Calculated properties

| compound | symmetry | system | theory | K0 [GPa] | measured |
|---|---|---|---|---|---|
| B2 cobalt aluminide | - | with the lattice vectors of CoFe | r²SCAN+rVV10 | 188 | unstrained CoAl (CsCl type, Pm-3m): bulk modulus = 162 GPa |
| cubic boron antimonide | - | - | r2SCAN | 105 | - |
| PdAu | Pm-3m | - | WC | 183 | - |
| PbSrHf2O6 | P4/mmm, #123 | - | SevenNet-0 (machine-learned potential) | 167 | - |
| 2H-tungsten ditelluride | - | - | rev-vdW-DF2 | 39 | - |
| zinc-blende cadmium sulfide | F-43m, #216 | - | r²SCAN+rVV10 | 63 | CdS (P63mc): bulk modulus = 62 GPa |
| AlScSi2O7 | C2, #5 | - | SevenNet-0 (machine-learned potential) | 163 | - |
| cubic BaTiO3 | Pm-3m | - | PBE | 163 | bulk modulus = 200 GPa (cubic perovskite) |